Computed values

| compound | space group | case | functional | remark | surface energy [J/m²] |
|---|---|---|---|---|---|
| AgCd<sub>2</sub>InS<sub>4</sub> | Cm, #8 | (010) facet | r²SCAN+rVV10 | - | 0.5 |
| FeSbTe | P21/c | (001) surface | r2SCAN | - | 0.5 |
| diopside (calcium magnesium metasilicate) | C2/c, #15 | (11-1) facet | r2SCAN | - | 1.2 |
| Mg5Te4Se | P3m1 | (01-11) surface | r²SCAN+rVV10 | perhaps lowered by a distortion | 0.5 |
| Th<sub>3</sub>AsN<sub>3</sub> | R-3, #148 | (11-23) facet | r2SCAN | - | 0.8 |
| TbMg<sub>2</sub> | P6<sub>3</sub>/mmc, #194 | (20-21) facet | r2SCAN | - | 1.0 |
| Mg<sub>2</sub>InSbN<sub>4</sub> | Pmn2<sub>1</sub>, #31 | (120) facet | r2SCAN | - | 1.4 |
| Ti<sub>3</sub>CO<sub>2</sub> | Fddd, #70 | (010) facet | r2SCAN | - | 1.5 |
| NdFe4B4 | P42/n | (110) surface | r2SCAN | - | 2.1 |
| L10 CoPt | - | (201) facet | r2SCAN | - | 2.0 |
| Ti<sub>5</sub>Te<sub>8</sub> | C2/m, #12 | (010) facet | r2SCAN | - | 0.4 |
| CaNiC<sub>2</sub> | Amm2, #38 | (111) facet, no spin | r2SCAN | - | 1.3 |